[DFT-PBE] TiO2 in P3121, (10-11) surface, 3.9 Å film (remark: doubtful: it includes the strain energy of another functional's geometry): surface energy = 0.5 J/m2; vs lab value: TiO2 (rutile, P42/mnm): mean surface energy 2.2 J/m² (surface enthalpy)
[DFT-r2SCAN] Al4GaIn3 in Pm, #6: density of states within about 0.4 eV of the Fermi level = 0.375 states/eV per atom
[PBE0@PBE] Al3In2GaSe6, sheet (remark: doubtful): electron affinity = 3.1 eV
[HSE06@PBE] HgCd2SSe2 (100) in Imm2, #44, 8.5 Å slab: ionization energy = 6.2 eV
[MACE-MPA-0 (machine-learned potential)] Al4In3YO12 in R3, #146: shear modulus (Hill average) = 82.17 GPa, Young's modulus (Hill average) = 214.2 GPa, highest zone-centre vibration of the computed cell = 682.9 cm⁻¹, energy of mixing from InAlO3 and YAlO3 in the R32 structure = 0.414 meV/atom
[PBE+D3(BJ)] Zn3MgO4 (010) in Amm2, #38, 7.8 Å slab (remark: doubtful: the cell's symmetry or starting geometry may have kept it from a lower structure): electron affinity = 5.5 eV
[PBE+D3(BJ)] In2SeS in R3m, #160: elastic constant C13 = 13.28 GPa, elastic constant C33 = 35.29 GPa, elastic constant C44 = 10.89 GPa
[DFT-r2SCAN] Al3GaIn2Sb5As in Cm, #8: volume = 30 Å³/atom
[DFT-r2SCAN] rock-salt zirconium nitride in Fm-3m, #225, oxygen-for-nitrogen substitution, 1 of 16 replaced: substitution energy = -1.5 eV
[PET-OMat-S (machine-learned potential)] ZrHfC (100) in Pmn2_1, #31, 8.3 Å slab: surface energy = 2.3 J/m2
[DFT-PBEsol] KCsS3 in Cmc2_1, #36: mean electronic relative permittivity = 4.183, long-wavelength refractive index (mean over directions) = 2.045
[DFT-PBEsol] Cs2ScAsSe in P-6m2: lattice constant a = 4.522 Å, lattice constant c = 10.98 Å, density = 3.966 g/cm³, mean distance to the nearest neighbour = 3.042 Å, mean distance from Sc to its 3 nearest neighbours = 2.611 Å